HSE06 gives a C vacancy near the SiO2/4H-SiC(1-100) interface (interface 2, 2.1 Å deep in SiC (4H polytype), site with Si coordination number 4) (remark: one site in one model; the defect moves or rebonds away from this site; this method missed its lab check) a Fermi level above the 4H-SiC VBM at which charge states +2 and +1 have equal formation energy of 1.66 eV, an ε(+2/+1) relative to the conduction band minimum of 4H-SiC, measured downward of 1.47 eV, an ε(+2/+1) − E_VBM, a-SiO2 of 4.16 eV, a trap level (+2/+1) below E_C of a-SiO2 of 3.32 eV, a Fermi level above the 4H-SiC VBM at which charge states +1 and 0 have equal formation energy of 2.21 eV and an ε(+1/0) relative to the conduction band minimum of 4H-SiC, measured downward of 0.92 eV.